VTaO<sub>5</sub> (Pnma, orthorhombic), titanium incorporated on the vanadium sublattice (Ti<sub>V</sub>), substitution level 1/4 by DFT-PBEsol (remark: doubtful) → net spin magnetization integrated over the cell 0.089 Bohr magnetons, maximum atom-resolved spin moment 0.039 Bohr magnetons